Formula; Symmetry; Functional; Result
Cr2PaSbO8; I-4m2; r2SCAN+U; "n-type DOS effective mass 0.83 m₀; effective density of states for electrons at T = 300 K 1.9e+19 per cm³; energy separation to the next conduction band of the same spin 0.52 eV; energy offset to the CBM of the other spin channel 0.87 eV; hole mass 1.4 m₀; valence-band density-of-states effective mass 1.4 m₀"
Ba2CdNpO6; P21/c; r2SCAN; "n-type DOS effective mass 11 m₀; effective density of states for electrons at T = 300 K 9.4e+20 per cm³; energy separation to the next conduction band of the same spin 0.00 eV; valence-band density-of-states effective mass 35 m₀; effective density of states at the valence band edge at 300 K 5.3e+21 per cm³; VB1–VB2 splitting in the spin channel of the VBM 0.26 eV"
Li₁₄O₁₄Pd₃Rb₂; Immm; r2SCAN; "n-type DOS effective mass 8.0 m₀; effective density of states for electrons at T = 300 K 5.6e+20 per cm³; E_CB2 − E_CB1 0.00 eV; hole mass 6.4 m₀; valence-band density-of-states effective mass 8.1 m₀; effective density of states at the valence band edge at 300 K 5.8e+20 per cm³"
Ba2HOBr; P3m1; r2SCAN+rVV10; "n-type DOS effective mass 5.6 m₀; effective density of states for electrons at T = 300 K 3.3e+20 per cm³; E_CB2 − E_CB1 1.10 eV; hole mass 6.9 m₀; valence-band density-of-states effective mass 16 m₀; effective density of states at the valence band edge at 300 K 1.6e+21 per cm³"
Er₃Li₄Se₈Sm; R3̄m; r2SCAN; "n-type DOS effective mass 0.95 m₀; effective density of states for electrons at T = 300 K 2.3e+19 per cm³; E_CB2 − E_CB1 0.00 eV; hole mass 0.77 m₀; valence-band density-of-states effective mass 2.2 m₀; effective density of states at the valence band edge at 300 K 8e+19 per cm³"
Al(SO₄)(OH)·3H₂O; P1̄; r2SCAN+rVV10; "n-type DOS effective mass 0.52 m₀; effective density of states for electrons at T = 300 K 9.4e+18 per cm³; E_CB2 − E_CB1 2.41 eV; hole mass 21 m₀; valence-band density-of-states effective mass 22 m₀; effective density of states at the valence band edge at 300 K 2.5e+21 per cm³"
CuLi₂Se₄Ta; P4̄2m; r2SCAN+rVV10; "n-type DOS effective mass 0.92 m₀; effective density of states for electrons at T = 300 K 2.2e+19 per cm³; E_CB2 − E_CB1 0.46 eV; hole mass 1.6 m₀; valence-band density-of-states effective mass 4.5 m₀; effective density of states at the valence band edge at 300 K 2.4e+20 per cm³"
BaZnSi3O8; P-1; r2SCAN; "n-type DOS effective mass 0.48 m₀; effective density of states for electrons at T = 300 K 8.3e+18 per cm³; E_CB2 − E_CB1 1.79 eV; hole mass 13 m₀; valence-band density-of-states effective mass 12 m₀; effective density of states at the valence band edge at 300 K 1.1e+21 per cm³"
AuNa₃O; Pm3̄m; r2SCAN; "n-type DOS effective mass 0.65 m₀; effective density of states for electrons at T = 300 K 1.3e+19 per cm³; E_CB2 − E_CB1 3.98 eV; hole mass 1.3 m₀; valence-band density-of-states effective mass 2.7 m₀; effective density of states at the valence band edge at 300 K 1.1e+20 per cm³"
Fe₅Ge₃O₁₂; Fdd2; r2SCAN+U; "n-type DOS effective mass 6.0 m₀; effective density of states for electrons at T = 300 K 3.7e+20 per cm³; energy separation to the next conduction band of the same spin 0.01 eV; valence-band density-of-states effective mass 24 m₀; effective density of states at the valence band edge at 300 K 2.9e+21 per cm³; VB1–VB2 splitting in the spin channel of the VBM 0.08 eV"
FrBiPo2; R-3m; r2SCAN+rVV10; "n-type DOS effective mass 0.12 m₀; effective density of states for electrons at T = 300 K 1.1e+18 per cm³; E_CB2 − E_CB1 1.31 eV; hole mass 0.89 m₀; valence-band density-of-states effective mass 4.5 m₀; effective density of states at the valence band edge at 300 K 2.4e+20 per cm³"
O₈Re₂Zn; P3̄m1; r2SCAN+rVV10; "n-type DOS effective mass 11 m₀; effective density of states for electrons at T = 300 K 8.8e+20 per cm³; E_CB2 − E_CB1 0.00 eV; hole mass 3.2 m₀; valence-band density-of-states effective mass 7.5 m₀; effective density of states at the valence band edge at 300 K 5.1e+20 per cm³"
Br₆KPaTl; P3̄1c; r2SCAN+rVV10; "n-type DOS effective mass 13 m₀; effective density of states for electrons at T = 300 K 1.2e+21 per cm³; energy separation to the next conduction band of the same spin 0.00 eV; energy offset to the CBM of the other spin channel 0.42 eV; valence-band density-of-states effective mass 21 m₀; effective density of states at the valence band edge at 300 K 2.4e+21 per cm³"
HgS₈Zr₄; R3̄m; r2SCAN+rVV10; "n-type DOS effective mass 3.7 m₀; effective density of states for electrons at T = 300 K 1.8e+20 per cm³; E_CB2 − E_CB1 0.00 eV; hole mass 0.24 m₀; valence-band density-of-states effective mass 0.26 m₀; effective density of states at the valence band edge at 300 K 3.3e+18 per cm³"
C₆H₂₀CuN₄O₆; P1̄; r2SCAN+rVV10; "n-type DOS effective mass 12 m₀; effective density of states for electrons at T = 300 K 1e+21 per cm³; energy separation to the next conduction band of the same spin 1.01 eV; energy offset to the CBM of the other spin channel 1.04 eV; valence-band density-of-states effective mass 16 m₀; effective density of states at the valence band edge at 300 K 1.6e+21 per cm³"
C₃₂H₃₄; P1̄; r2SCAN+rVV10; "n-type DOS effective mass 8.0 m₀; effective density of states for electrons at T = 300 K 5.7e+20 per cm³; E_CB2 − E_CB1 0.06 eV; hole mass 25 m₀; valence-band density-of-states effective mass 15 m₀; effective density of states at the valence band edge at 300 K 1.4e+21 per cm³"
Sr4CaAu2O8; I4/mmm; r2SCAN; "n-type DOS effective mass 0.83 m₀; effective density of states for electrons at T = 300 K 1.9e+19 per cm³; E_CB2 − E_CB1 1.17 eV; hole mass 1.8 m₀; valence-band density-of-states effective mass 1.8 m₀; effective density of states at the valence band edge at 300 K 6e+19 per cm³"
BKNa₂S₃; Pmmn; r2SCAN+rVV10; "n-type DOS effective mass 2.8 m₀; effective density of states for electrons at T = 300 K 1.2e+20 per cm³; E_CB2 − E_CB1 0.00 eV; hole mass 1.2 m₀; valence-band density-of-states effective mass 1.5 m₀; effective density of states at the valence band edge at 300 K 4.8e+19 per cm³"
C14H10CuO4; P21/c; r2SCAN+rVV10; "n-type DOS effective mass 20 m₀; effective density of states for electrons at T = 300 K 2.2e+21 per cm³; energy separation to the next conduction band of the same spin 0.00 eV; energy offset to the CBM of the other spin channel 0.57 eV; hole mass 6.5 m₀; valence-band density-of-states effective mass 4.0 m₀"
Br₄NpO; I4/m; r2SCAN+rVV10; "n-type DOS effective mass 6.7 m₀; effective density of states for electrons at T = 300 K 4.3e+20 per cm³; energy separation to the next conduction band of the same spin 0.00 eV; hole mass 2.0 m₀; valence-band density-of-states effective mass 2.2 m₀; effective density of states at the valence band edge at 300 K 8.3e+19 per cm³"
Cu₉Na₆O₃₂P₈; P1̄; r2SCAN; "n-type DOS effective mass 11 m₀; effective density of states for electrons at T = 300 K 9.6e+20 per cm³; energy separation to the next conduction band of the same spin 0.08 eV; energy offset to the CBM of the other spin channel 0.07 eV; hole mass 4.1 m₀; valence-band density-of-states effective mass 2.4 m₀"
KNpTe₂; R3̄m; r2SCAN+rVV10; "n-type DOS effective mass 0.72 m₀; effective density of states for electrons at T = 300 K 1.5e+19 per cm³; energy separation to the next conduction band of the same spin 0.37 eV; energy offset to the CBM of the other spin channel 0.50 eV; hole mass 0.67 m₀; valence-band density-of-states effective mass 0.53 m₀"
O₅PV; C2/c; r2SCAN; "n-type DOS effective mass 2.4 m₀; effective density of states for electrons at T = 300 K 9.3e+19 per cm³; E_CB2 − E_CB1 0.18 eV; hole mass 3.2 m₀; valence-band density-of-states effective mass 9.0 m₀; effective density of states at the valence band edge at 300 K 6.8e+20 per cm³"
Ce₂Cl₂FN; Ibam; r2SCAN+U; "n-type DOS effective mass 1.3 m₀; effective density of states for electrons at T = 300 K 3.9e+19 per cm³; energy separation to the next conduction band of the same spin 0.19 eV; valence-band density-of-states effective mass 24 m₀; effective density of states at the valence band edge at 300 K 2.9e+21 per cm³; VB1–VB2 splitting in the spin channel of the VBM 0.00 eV"
F₈LaNa₂Y; I4̄m2; r2SCAN; "n-type DOS effective mass 20 m₀; effective density of states for electrons at T = 300 K 2.3e+21 per cm³; E_CB2 − E_CB1 0.00 eV; hole mass 3.7 m₀; valence-band density-of-states effective mass 3.5 m₀; effective density of states at the valence band edge at 300 K 1.6e+20 per cm³"
CoIrLaO₆Ra; P1; r2SCAN+U; "n-type DOS effective mass 4.1 m₀; effective density of states for electrons at T = 300 K 2.1e+20 per cm³; energy separation to the next conduction band of the same spin 0.05 eV; hole mass 6.3 m₀; valence-band density-of-states effective mass 6.0 m₀; effective density of states at the valence band edge at 300 K 3.7e+20 per cm³"
CrInO₆Sr₃; R3̄c; r2SCAN+U; "n-type DOS effective mass 0.44 m₀; effective density of states for electrons at T = 300 K 7.4e+18 per cm³; energy separation to the next conduction band of the same spin 1.17 eV; hole mass 17 m₀; valence-band density-of-states effective mass 23 m₀; effective density of states at the valence band edge at 300 K 2.7e+21 per cm³"
Ag₄Mo₅O₁₇; P1̄; r2SCAN; "n-type DOS effective mass 4.8 m₀; effective density of states for electrons at T = 300 K 2.6e+20 per cm³; E_CB2 − E_CB1 0.05 eV; hole mass 2.9 m₀; valence-band density-of-states effective mass 4.6 m₀; effective density of states at the valence band edge at 300 K 2.5e+20 per cm³"
ABW-type LiZnAsO₄·H₂O; -; r2SCAN; "n-type DOS effective mass 0.48 m₀; effective density of states for electrons at T = 300 K 8.4e+18 per cm³; E_CB2 − E_CB1 1.19 eV; hole mass 9.1 m₀; valence-band density-of-states effective mass 10 m₀; effective density of states at the valence band edge at 300 K 8.2e+20 per cm³"
RbBa3BiO6; R-3c; r2SCAN; "n-type DOS effective mass 0.54 m₀; effective density of states for electrons at T = 300 K 9.9e+18 per cm³; E_CB2 − E_CB1 0.74 eV; hole mass 6.1 m₀; valence-band density-of-states effective mass 9.7 m₀; effective density of states at the valence band edge at 300 K 7.5e+20 per cm³"
Rb₃Se₈Sm₃Zr; R3̄m; r2SCAN+rVV10; "n-type DOS effective mass 0.72 m₀; effective density of states for electrons at T = 300 K 1.5e+19 per cm³; E_CB2 − E_CB1 0.18 eV; hole mass 0.71 m₀; valence-band density-of-states effective mass 1.6 m₀; effective density of states at the valence band edge at 300 K 5.3e+19 per cm³"
LaPr2SmO4Se3; Amm2; r2SCAN; "n-type DOS effective mass 0.76 m₀; effective density of states for electrons at T = 300 K 1.7e+19 per cm³; E_CB2 − E_CB1 1.35 eV; hole mass 0.87 m₀; valence-band density-of-states effective mass 1.2 m₀; effective density of states at the valence band edge at 300 K 3.3e+19 per cm³"